Computed values

Within PBEsol, randomly distributed substitutional Ga on Ir sites in cubic Ir [Fm-3m] (12.0 defects per 100 lattice sites) is found to have a density of states at the Fermi level of 0.86 states/(eV atom).

Within LDA on PBEsol geometries, randomly placed W atoms on Al sites in NiAl [Pm-3m] (11.8 per 100 lattice sites, or 24% of the Al sites) is found to have a density of states at the Fermi level of 0.57 states/(eV atom).

Within PBEsol, randomly distributed substitutional S on Ru sites in hexagonal Ru [P6₃/mmc] (12.0 defects per 100 lattice sites) (remark: many defects may have changed form on relaxing) is found to have a density of states at the Fermi level of 0.87 states/(eV atom).

Randomly placed Cu atoms on Hf sites in HfN [Fm-3m] (2.9 per 100 lattice sites, or 6% of the Hf sites) was studied in r²SCAN on PBEsol geometries, where its density of states at the Fermi level equals 0.27 states/(eV atom).

Within PBEsol on rescaled r²SCAN geometries, a free-standing 1.65 nm thick (101) film of Pt2Si [I4/mmm] (15 atomic layers, both faces Pt-terminated and cut 0.82 Å above the next Si layer) is found to have a density of states at the Fermi level of 0.295 states/(eV atom).

Within r²SCAN on PBEsol geometries, amorphous Ta₅₄N₃₆O₁₀ (a-Ta₅₄N₃₆O₁₀) (structure obtained by quenching the liquid) (remark: a learned potential made the glass) is found to have a density of states at the Fermi level of 0.34 states/(eV atom).

A free-standing 1.14 nm thick (001) film of TaP [I41md] (8 atomic layers, unlike faces with the top one Ta-terminated, with 9 F atoms/nm² adsorbed in an ordered layer on the top face) was studied in r2SCAN, where its DOS(E_F) normalised by the number of atoms in the conductor equals 0.312 states/(eV atom).

A self-supporting film (orientation (110), thickness 1.27 nm) of tetragonal TiAl [P4/mmm] (orientation relative to the four-atom cell axes, 9 atomic planes with aluminum as the outermost plane on each side) was studied in RPBE on rescaled r²SCAN geometries (remark: a lower magnetic state may have been missed), where its density of states at the Fermi level equals 0.872 states/(eV atom).

Within r²SCAN on PBEsol geometries, randomly distributed substitutional Mo on Zr sites in cubic ZrN [Fm-3m] (6% of Zr sites, equivalent to 2.9 per 100 total lattice sites) is found to have a density of states at the Fermi level of 0.31 states/(eV atom).

amorphous Ta₄₈Ti₁₂N₄₀ (a-Ta₄₈Ti₁₂N₄₀) (structure obtained by quenching the liquid) was studied in r²SCAN on PBEsol geometries (remark: one sample is partly crystalline; a learned potential made the glass), where its density of states at the Fermi level equals 0.40 states/(eV atom).

Within LDA on PBEsol geometries, randomly distributed substitutional Zr on W sites in cubic W [Im-3m] (6.0 defects per 100 lattice sites) is found to have a density of states at the Fermi level of 0.40 states/(eV atom).

O atoms dispersed at random in the lattice interstices of cubic Mo₃Si [Pm-3n] (6.2 defects per 100 lattice sites) was studied in PBEsol (remark: the interstitials may not be on their most stable site; not fully relaxed), where its density of states at the Fermi level equals 0.50 states/(eV atom).

Within PBEsol on rescaled r²SCAN geometries, a suspended 1.15 nm diameter [100]-oriented nanowire of cubic OsSi [Pm-3m] (24 atoms per unit cell, composition Os₁₂Si₁₂) (remark: run without spin, though it may be magnetic) is found to have a density of states at the Fermi level of 0.635 states/(eV atom).

Within LDA on PBEsol geometries, randomly distributed substitutional Si on Fe sites in tetragonal FeSi₂ [P4/mmm] (starting from ferromagnetic order, with defects on 19% of iron positions, or 6.2 out of 100 sites in the crystal) (remark: a cell changed shape, which a film might not allow) is found to have a density of states at the Fermi level of 0.41 states/(eV atom).

A free-standing 3.21 nm thick (001) film of Al3Ti [I4/mmm] (D022 structure, 15 atomic layers, both faces Al-terminated) was studied in RPBE on rescaled r²SCAN geometries, where its density of states at the Fermi level equals 0.414 states/(eV atom).

amorphous Ti₄₈C₁₂N₄₀ (a-Ti₄₈C₁₂N₄₀) (structure obtained by quenching the liquid) was studied in r²SCAN on PBEsol geometries (remark: some light atoms bonded to each other; a learned potential made the glass), where its density of states at the Fermi level equals 0.37 states/(eV atom).